{"compound": "CaGaSn2 intermetallic", "space_group": "I4/mmm", "method": "r2SCAN", "Bader partial charge averaged over Ca sites [e]": 1.31, "Bader partial charge averaged over Ga sites [e]": -0.32, "Bader partial charge averaged over Sn sites [e]": -0.50}
{"compound": "Ti3VRh12 intermetallic", "space_group": "P4/mmm", "method": "r2SCAN", "Bader partial charge averaged over Ti sites [e]": 1.56, "Bader partial charge averaged over V sites [e]": 1.30, "Bader partial charge averaged over Rh sites [e]": -0.50}
{"compound": "hafnium copper boride (Hf2CuB2)", "space_group": "Cmmm", "method": "r2SCAN", "Bader partial charge averaged over Hf sites [e]": 1.59, "Bader partial charge averaged over Cu sites [e]": -0.93, "Bader partial charge averaged over B sites [e]": -1.12}
{"compound": "Ba6Y3Cu9O20", "space_group": "Pmmm", "method": "r2SCAN", "Bader partial charge averaged over Ba sites [e]": 1.55, "Bader partial charge averaged over Y sites [e]": 2.24, "Bader partial charge averaged over Cu sites [e]": 1.03, "Bader partial charge averaged over O sites [e]": -1.26}
{"compound": "N4O2Ti9", "space_group": "P-3c1", "method": "r2SCAN", "Bader partial charge averaged over Ti sites [e]": 1.18, "Bader partial charge averaged over O sites [e]": -1.48, "Bader partial charge averaged over N sites [e]": -1.92}
{"compound": "thallium lead vanadium fluoride (Tl2PbV3F12)", "space_group": "C2/m", "method": "r²SCAN+U", "Bader partial charge averaged over Tl sites [e]": 0.90, "Bader partial charge averaged over Pb sites [e]": 1.64, "Bader partial charge averaged over V sites [e]": 1.97, "Bader partial charge averaged over F sites [e]": -0.78}
{"compound": "Ta2PdSe4S2", "space_group": "C2/m", "method": "r²SCAN+rVV10", "Bader partial charge averaged over Pd sites [e]": 0.20, "Bader partial charge averaged over Ta sites [e]": 1.90, "Bader partial charge averaged over Se sites [e]": -0.63, "Bader partial charge averaged over S sites [e]": -0.75}
{"compound": "copper cadmium fluoride (CuCdF5)", "space_group": "P-1", "method": "r2SCAN", "Bader partial charge averaged over Cu sites [e]": 1.78, "Bader partial charge averaged over Cd sites [e]": 1.58, "Bader partial charge averaged over F sites [e]": -0.67}
{"compound": "VMo4Al", "space_group": "C2/m", "method": "r2SCAN", "Bader partial charge averaged over V sites [e]": 0.72, "Bader partial charge averaged over Mo sites [e]": -0.39, "Bader partial charge averaged over Al sites [e]": 0.83}
{"compound": "LaTmO3", "space_group": "Pnma", "method": "r2SCAN", "Bader partial charge averaged over La sites [e]": 2.11, "Bader partial charge averaged over Tm sites [e]": 2.16, "Bader partial charge averaged over O sites [e]": -1.42}
{"compound": "ErFMoO4", "space_group": "P21/c", "method": "r2SCAN", "Bader partial charge averaged over Er sites [e]": 2.33, "Bader partial charge averaged over Mo sites [e]": 2.78, "Bader partial charge averaged over O sites [e]": -1.08, "Bader partial charge averaged over F sites [e]": -0.80}
{"compound": "MgPd3In2 intermetallic", "space_group": "P-3m1", "method": "r2SCAN", "Bader partial charge averaged over Mg sites [e]": 1.61, "Bader partial charge averaged over Pd sites [e]": -0.88, "Bader partial charge averaged over In sites [e]": 0.51}
{"compound": "La2Ni4ZnP3", "space_group": "P-4m2", "method": "r2SCAN", "Bader partial charge averaged over La sites [e]": 1.53, "Bader partial charge averaged over Ni sites [e]": -0.14, "Bader partial charge averaged over Zn sites [e]": 0.13, "Bader partial charge averaged over P sites [e]": -0.88}
{"compound": "ordered CaMg0.5Zn1.5Au2", "space_group": "P-4m2", "method": "r2SCAN", "Bader partial charge averaged over Ca sites [e]": 1.47, "Bader partial charge averaged over Mg sites [e]": 1.53, "Bader partial charge averaged over Au sites [e]": -1.25, "Bader partial charge averaged over Zn sites [e]": 0.18}
{"compound": "Ba2GeSe5", "space_group": "P21/c", "method": "r²SCAN+rVV10", "Bader partial charge averaged over Ba sites [e]": 1.47, "Bader partial charge averaged over Ge sites [e]": 1.00, "Bader partial charge averaged over Se sites [e]": -0.79}
{"compound": "AsBa2InTe5", "space_group": "Cmc21", "method": "r²SCAN+rVV10", "Bader partial charge averaged over Ba sites [e]": 1.40, "Bader partial charge averaged over In sites [e]": 0.80, "Bader partial charge averaged over As sites [e]": 0.27, "Bader partial charge averaged over Te sites [e]": -0.77}
{"compound": "C5H4O4N2", "space_group": "P21", "method": "r²SCAN+rVV10", "Bader partial charge averaged over C sites [e]": 0.42, "Bader partial charge averaged over H sites [e]": 0.27, "Bader partial charge averaged over O sites [e]": -0.72, "Bader partial charge averaged over N sites [e]": -0.17}
{"compound": "Ce2PuSb2N2", "space_group": "C2/m", "method": "r2SCAN", "Bader partial charge averaged over Ce sites [e]": 1.83, "Bader partial charge averaged over Pu sites [e]": 1.55, "Bader partial charge averaged over Sb sites [e]": -1.09, "Bader partial charge averaged over N sites [e]": -1.52}
{"compound": "cesium yttrium plutonium iodide (CsYPuI6)", "space_group": "P312", "method": "r²SCAN+U", "Bader partial charge averaged over Cs sites [e]": 0.86, "Bader partial charge averaged over Y sites [e]": 1.97, "Bader partial charge averaged over Pu sites [e]": 1.47, "Bader partial charge averaged over I sites [e]": -0.72}
{"compound": "platinum rhodium telluride (Pt2RhTe6)", "space_group": "P-31m", "method": "r²SCAN+rVV10", "Bader partial charge averaged over Pt sites [e]": -0.45, "Bader partial charge averaged over Rh sites [e]": -0.20, "Bader partial charge averaged over Te sites [e]": 0.18}
{"compound": "potassium actinium bromide (K3AcBr6)", "space_group": "P21/c", "method": "r²SCAN+rVV10", "Bader partial charge averaged over K sites [e]": 0.85, "Bader partial charge averaged over Ac sites [e]": 2.16, "Bader partial charge averaged over Br sites [e]": -0.79}
{"compound": "SmH2Br", "space_group": "R-3m", "method": "r²SCAN+rVV10", "Bader partial charge averaged over Sm sites [e]": 1.90, "Bader partial charge averaged over H sites [e]": -0.62, "Bader partial charge averaged over Br sites [e]": -0.65}
{"compound": "At3Ba6BiTe2", "space_group": "C2/m", "method": "r²SCAN+rVV10", "Bader partial charge averaged over Ba sites [e]": 1.28, "Bader partial charge averaged over Bi sites [e]": -1.88, "Bader partial charge averaged over Te sites [e]": -1.53, "Bader partial charge averaged over At sites [e]": -0.90}
{"compound": "Zr4C3As", "space_group": "P63/mmc", "method": "r2SCAN", "Bader partial charge averaged over Zr sites [e]": 1.91, "Bader partial charge averaged over C sites [e]": -2.08, "Bader partial charge averaged over As sites [e]": -1.38}
{"compound": "NiAs-type NbS", "method": "r2SCAN", "Bader partial charge averaged over Nb sites [e]": 1.34, "Bader partial charge averaged over S sites [e]": -1.34}
{"compound": "barium chromium tantalum oxide (Ba2CrTaO6)", "space_group": "Fm-3m", "method": "r²SCAN+U", "Bader partial charge averaged over Ba sites [e]": 1.58, "Bader partial charge averaged over Cr sites [e]": 1.90, "Bader partial charge averaged over Ta sites [e]": 2.94, "Bader partial charge averaged over O sites [e]": -1.33}
{"compound": "Bi2SbTe3", "space_group": "P-3m1", "method": "r²SCAN+rVV10", "Bader partial charge averaged over Bi sites [e]": 0.40, "Bader partial charge averaged over Sb sites [e]": 0.59, "Bader partial charge averaged over Te sites [e]": -0.47}
{"compound": "Ca2GeSe4", "space_group": "Pnma", "method": "r²SCAN+rVV10", "Bader partial charge averaged over Ca sites [e]": 1.51, "Bader partial charge averaged over Ge sites [e]": 1.08, "Bader partial charge averaged over Se sites [e]": -1.03}
{"compound": "Li3O8P2W", "space_group": "C2/m", "method": "r²SCAN+U", "Bader partial charge averaged over Li sites [e]": 0.91, "Bader partial charge averaged over W sites [e]": 2.12, "Bader partial charge averaged over P sites [e]": 3.87, "Bader partial charge averaged over O sites [e]": -1.57}
{"compound": "Ti2V4Al3 intermetallic", "space_group": "C2/m", "method": "r2SCAN", "Bader partial charge averaged over Ti sites [e]": 0.82, "Bader partial charge averaged over V sites [e]": 0.01, "Bader partial charge averaged over Al sites [e]": -0.55}
{"compound": "Ta14VW intermetallic", "space_group": "Cmmm", "method": "r2SCAN", "Bader partial charge averaged over Ta sites [e]": 0.04, "Bader partial charge averaged over V sites [e]": 0.44, "Bader partial charge averaged over W sites [e]": -1.06}
{"compound": "BaSrNi4V4O16", "space_group": "I-4c2", "method": "r²SCAN+U", "Bader partial charge averaged over Ba sites [e]": 1.64, "Bader partial charge averaged over Sr sites [e]": 1.69, "Bader partial charge averaged over Ni sites [e]": 1.40, "Bader partial charge averaged over V sites [e]": 2.26, "Bader partial charge averaged over O sites [e]": -1.12}